Calculations on cubic K2TaNbO6 (space group Fm-3m) with r²SCAN (remark: doubtful: it includes the strain energy of another functional's geometry) yield an energy of mixing from KNbO3 and KTaO3 in the Pm-3m structure of 0.426 meV/atom.